Compound, Symmetry, System, Theory, Result
Ti5Ge3, P63/mcm, "Ni substituting for Ge, 1 in 12", r²SCAN, "unit cell dimension a 7.523 Å; unit-cell edge length c 5.199 Å; doped-site bond distance d_avg, averaged over the 11 nearest neighbours 2.708 Å; relative change in volume per atom -0.687 %"
Hf5Zr2N2, C2/m, "C substituting for N, 1 in 8", r²SCAN, "unit cell dimension a 10.26 Å; b-axis length 4.459 Å; unit-cell edge length c 7.261 Å; doped-site bond distance d_avg, averaged over the 6 nearest neighbours 2.264 Å; relative change in volume per atom 0.505 %"
corundum-type dititanium trioxide, -, "point defect Mg_Ti, 1 out of 16", r²SCAN, "unit cell dimension a 5.083 Å; unit-cell edge length c 13.79 Å; doped-site bond distance d_avg, averaged over the 6 nearest neighbours 2.075 Å; relative change in volume per atom -0.297 %"
TiMo3Se6Te2, Imm2, "point defect As_Se (next to 3 Mo), 1 out of 12", r2SCAN+D3(BJ), "unit cell dimension a 3.405 Å; b-axis length 26.10 Å; unit-cell edge length c 5.923 Å; doped-site bond distance d_avg, averaged over the 3 nearest neighbours 2.509 Å; relative change in volume per atom -0.406 %"
Pt5S2Se3Te5, P3m1, "Sb substituting for Te (site 4 of 5), 1 in 15", r2SCAN+D3(BJ), "unit cell dimension a 3.872 Å; unit-cell edge length c 25.12 Å; doped-site bond distance d_avg, averaged over the 3 nearest neighbours 2.645 Å; relative change in volume per atom -0.528 %"
ZrRh6Ga, P4/mmm, -, r²SCAN, unit cell dimension a 5.494 Å; unit-cell edge length c 3.857 Å; D_calc 11.10 g/cm³; mean NN distance 2.694 Å; mean separation ⟨d⟩ between gallium and its 12 closest neighbors 2.711 Å
In2GaAl3Sb6, Pm, "Si substituting for Sb (site 4 of 6), 1 in 24", r²SCAN, "unit cell dimension a 7.689 Å; b-axis length 4.420 Å; unit-cell edge length c 10.88 Å; doped-site bond distance d_avg, averaged over the 4 nearest neighbours 2.483 Å; relative change in volume per atom -1.079 %"
2H-molybdenum(IV) selenide, -, "point defect Zr_Mo, 1 out of 8", r2SCAN+D3(BJ), "unit cell dimension a 3.352 Å; unit-cell edge length c 12.87 Å; doped-site bond distance d_avg, averaged over the 6 nearest neighbours 2.619 Å; relative change in volume per atom 2.014 %"